Calculated properties

MgPt3 in Pm-3m, neutral vacancy on the Mg sublattice, 32-atom supercell, Pt-rich conditions | PBEsol | defect formation enthalpy ΔH_f: 1.1 eV
LiVO2 in I4_1/amd, neutral Li interstitial, relative to the pure elements, supercell of 32 atoms | HSE06 (remark: doubtful: it includes the strain energy of another functional's geometry) | defect formation enthalpy ΔH_f: 1.3 eV
LaTiAlGe2 in I-4m2, neutral antisite Al on the La sublattice, relative to the pure elements, supercell of 25 atoms | HSE06 (remark: doubtful: it includes the strain energy of another functional's geometry) | defect formation enthalpy ΔH_f: 4.0 eV
Nb2WMo in P4/mmm, neutral C interstitial, 32-atom cell, from the pure elements | SOGGA (remark: doubtful: it includes the strain energy of another functional's geometry) | defect formation enthalpy ΔH_f: -0.1 eV